Calculated properties

Task: estimate the r2SCAN+U+rVV10 result for triclinic Mn$_7$As$_{10}$O$_{18}$Cl$_8$ (P$\bar{1}$, triclinic).
Answer: formation energy with respect to competing phases -2 meV/atom

Q: What does r2SCAN+rVV10 give for tetragonal bismuth orthoniobate (I4$_1$/a, tetragonal) (remark: with spin-orbit coupling)?
A: The formation energy with respect to competing phases is 35 meV/atom.